{"formula": "alpha-MnO2", "lab value": "MnO2 (pyrolusite, P42/mnm): formation enthalpy -520 kJ/mol (298 K)", "xc": "r2SCAN+U", "heat of formation [eV per atom]": -1.8}
{"formula": "Ca2SF2", "sg": "P-3m1", "xc": "r2SCAN", "heat of formation [eV per atom]": -3.5}
{"formula": "BaAuP", "sg": "P6_3/mmc", "xc": "r2SCAN", "heat of formation [eV per atom]": -1.0}
{"formula": "Ca2Ga", "sg": "C2/m", "xc": "optB86b-vdW", "heat of formation [eV per atom]": -0.3}
{"formula": "TaNbO5", "sg": "Pnma", "xc": "r2SCAN", "heat of formation [eV per atom]": -2.9}
{"formula": "SbAs3Se6", "sg": "P2_1/m", "xc": "r2SCAN+rVV10", "heat of formation [eV per atom]": -0.1}
{"formula": "LaTa3O9", "sg": "P2_1/m", "xc": "HSE06", "heat of formation [eV per atom]": -3.0}
{"formula": "La3NbO7", "sg": "Pnma", "xc": "HSE06", "heat of formation [eV per atom]": -3.4}
{"formula": "Zn2SiTe4", "sg": "I-4", "xc": "r2SCAN", "heat of formation [eV per atom]": -0.3}
{"formula": "Cu2S", "sg": "P4_32_12", "lab value": "Cu2S (orthorhombic): formation enthalpy -79.5 kJ/mol (298 K)", "xc": "r2SCAN", "heat of formation [eV per atom]": -0.2}
{"formula": "LaSnO", "sg": "P4/nmm", "xc": "r2SCAN", "heat of formation [eV per atom]": -2.3}
{"formula": "SnGeS4", "sg": "P2/m", "xc": "vdW-DF3-opt2", "heat of formation [eV per atom]": -0.3}
{"formula": "SrCrO4", "sg": "P21/c", "lab value": "formation enthalpy -1435 kJ/mol (monoclinic)", "xc": "r2SCAN", "heat of formation [eV per atom]": -2.6}
{"formula": "KAg2SbS4", "sg": "I-42m", "xc": "r2SCAN", "heat of formation [eV per atom]": -0.5}
{"formula": "AgInSeS", "sg": "I212121", "xc": "r2SCAN", "heat of formation [eV per atom]": -0.6}
{"formula": "LuCu6O8I", "sg": "Fm-3m", "xc": "r2SCAN+U", "heat of formation [eV per atom]": -1.2}